formula	space group	case	theory	remark	result
Ta₂Br₁₀ sublimation	-	C2/m molecular crystal with 3 formula units in the primitive unit cell	rev-vdW-DF2	this method missed its lab check on differences between like compounds; this functional's sublimation energies depend on the pseudopotentials	ΔE_sub (static, no vibrations) 151.9 kJ/mol; solid-to-gas enthalpy change at 298 K 146.9 kJ/mol; ΔE (crystal → unrelaxed gas-phase molecules) 152.7 kJ/mol; energy change on relaxing an isolated molecule from its crystal geometry -0.7 kJ/mol
Al self-diffusion along the Σ9 (114)[1-10] symmetric tilt grain boundary in fcc Al	-	-	r²SCAN	this method missed its lab check	vacancy formation energy E_v^f (Al) 0.55 eV; E_f(Al_i) 0.61 eV
dried amorphous SiO₂ substrate with exposed, strained silicon sites and 1.4 × 10¹⁴ free OH groups per cm²	-	F atom (bonded to Si of the surface; one of 2 alike) of reacted HfF4 (split into F2Hf (on O) and 2 × F (on Si)), adsorbed at a surface density of 0.69 × 10¹⁴ per cm²	HSE06 ΔSCF on r2SCAN+rVV10 geometries	not checked against measurements; one small patch, and a learned potential made the glass; the surface is metastable, as it has a lower form; other products may be lower	F 1s binding energy shift relative to F bonded to Hf in gas-phase HfF₄ -0.26 eV
rutile TiO₂ with 1 Ti replaced by P and 1 O by N in a supercell of 8 formula units	-	most favorable arrangement found, P1 symmetry, no external stress	HSE06 on r2SCAN+rVV10 geometries	not checked against measurements	theoretical VBM–CBM gap 3.10 eV
amorphous indium gallium zinc oxide with an atomic ratio of In:Ga:Zn = 3:1:2	-	O atom (bonded to 2 In and 2 Zn; 2.85 Å from the defect) at interstitial H (charge -1; as H on metal; nearest metals Zn at 1.7 Å, In at 1.9 Å, In at 2.8 Å, Zn at 3.0 Å and Zn at 3.2 Å)	HSE06 on r2SCAN geometries	such values missed their lab check; a learned potential made the glass; usually not the lowest form at this charge; includes a lasting rearrangement of the glass	NQCC C_Q for ¹⁷O 4.61 MHz
amorphous In-Ga-Zn oxide (In:Ga:Zn = 3:2:1)	-	O atom (bonded to 4 In; 2.70 Å from the defect) at interstitial H (charge -1; as H on metal; nearest metals In at 1.9 Å, In at 1.9 Å, Zn at 2.7 Å, In at 3.2 Å and In at 3.3 Å)	r²SCAN	such values missed their lab check; a learned potential made the glass; usually not the lowest form at this charge	NQCC C_Q for ¹⁷O -3.31 MHz; η (EFG) 0.88
fourth transition state in the aqueous cleavage of the Si-O bond of SiF3-OSi(OH)3 (a cluster model of SiO2) by HF with H3O⁺	-	3 further explicit waters, etchant at 1 mol/L, its parts already together, associative path; at this point: Si-O breaks	B3LYP-D4/C-PCM	-	Si–O(leaving group) distance 3.108 Å; imag. freq. (abs. value) 49 cm⁻¹
intermetallic BaAu₅	#191	r2SCAN-optimized geometry	r²SCAN	-	resistivity–mean free path product for transport along a, constant-λ approximation 18.0 ×10⁻¹⁶ Ω m²; ρ₀λ product along c (constant mean free path approximation) 8.96 ×10⁻¹⁶ Ω m²; ρ×λ figure of merit (constant mean free path, from the isotropic average of the conductivity tensor) 13.5 ×10⁻¹⁶ Ω m²
amorphous indium gallium zinc oxide with an atomic ratio of In:Ga:Zn = 4:2:3	-	In atom (neighbours O at 2.05, 2.12, 2.14, 2.18 and 2.53 Å; nearest metal Zn at 3.13 Å; 2.11 Å from the defect) at an O vacancy (charge +1; the missing O was bonded to 1 In, 1 Ga and 1 Zn; nearest metals Ga at 1.7 Å, Zn at 1.9 Å, In at 2.1 Å, In at 3.2 Å and Ga at 3.3 Å)	r²SCAN	not checked against measurements; a learned potential made the glass; this method's Ga and In couplings were 30 to 70% too small in two measured radicals; the isotropic part lacks core polarization; this form is never the stable one in HSE06	isotropic hyperfine constant A_iso of ¹¹⁵In 36.5 MHz; ¹¹⁵In A-tensor principal value (smallest by absolute value) 22.5 MHz; A_mid(¹¹⁵In) (hyperfine principal value of intermediate magnitude) 25.5 MHz; largest-magnitude principal value of the ¹¹⁵In hyperfine tensor 61.5 MHz
product complex of the gas-phase ligand exchange Cu(acac)2 + SiH2Cl2 → CuH(acac) + SiHCl2OC(CH3)(CHC(CH3)(O))	-	doublet; acac: acetylacetonate	ωB97X-D3(BJ)	-	r(Cu–O) of the scissile bond 3.16 Å; MBO(Cu–O) for the bond broken during the reaction 0.00; r(Si–H) of the scissile bond 1.65 Å; MBO(Si–H) for the bond broken during the reaction 0.51; r_Cu–H (bond formed during the reaction) 1.66 Å; Mayer bond order for the copper–hydrogen bond established in the course of the reaction 0.42
reconstructed, initially clean β-Ga₂O₃(010) surface with 14.6 adsorbed H atoms per nm²	-	surface area of 1.37 nm² per cell	r2SCAN+rVV10	a rebuilt layer, which a real surface needn't reach	no. of broken back bonds (whole cell) 17
alpha-aluminium oxide	#167	pair made of a chlorine substitutional on oxygen and a vacancy on the oxygen sublattice (Cl_{O}–V_{O}), ground-state structure at each charge state q	DD-r2SCAN	the pair may not be bound; the supercell may bias an open shell's anisotropy; not checked against measurements	lowest eigenvalue of the elastic dipole tensor in charge state +2, with the Fermi level at the VBM (positive for lattice expansion) 11.1 eV; middle of the three eigenvalues of the elastic dipole P, charge state q = +2, Fermi level pinned at the VBM, P > 0 for expansion 21.2 eV; largest principal elastic dipole component, q = +2, Fermi level referenced to and set at the VBM (positive sign for lattice dilation) 34.9 eV
solid Sn(iPr-amd)2	-	crystal type: molecular, space group: Pbca, formula units per cell: 8	rev-vdW-DF2	-	mean r(Sn–N) 2.324 Å; smallest intermolecular H–H separation 2.12 Å; shortest intermolecular d(C···H) 2.79 Å; smallest intermolecular C–C separation 3.40 Å; shortest intermolecular d(Sn···C) 3.99 Å
the gas-phase reaction Si(CH3)2(N(CH3)2)2 + Si(OH)(CH3)(OSiH3)2 → Si(CH3)(OSiH3)2(OSi(CH3)2(N(CH3)2)) + HN(CH3)2	-	second reactant: a molecular model of a silanol beside a methyl; surface modeled: a low-k organosilicate	PBE0-D3(BJ)//ωB97X-D3(BJ)	not checked against measurements	ΔH_r(T = 298 K) -78.6 kJ/mol
gas-phase ligand exchange between Ga(CH₃)₃ and SiCl₄ to form Ga(CH₃)₂Cl and SiCl₃CH₃	-	-	transition-state theory with Eckart tunneling on ωB97M-V//ωB97X-D3(BJ)	not checked against measurements	log10 rate constant (cm3 molecule-1 s-1, 100 °C, high-P limit) -30.2; log10 rate constant (cm3 molecule-1 s-1, 200 °C, high-P limit) -27.0; log10 rate constant (cm3 molecule-1 s-1, 300 °C, high-P limit) -24.8; log10 rate constant (cm3 molecule-1 s-1, 400 °C, high-P limit) -23.3
reaction MoH2(EtCp)2* → MoH2(EtCp)* + (EtCp)* on Mo(110)	-	-	r2SCAN+rVV10//rev-vdW-DF2	this method puts whole depositions too far uphill	reaction energy relative to isolated adsorbed species, without coadsorbate interactions -0.45 eV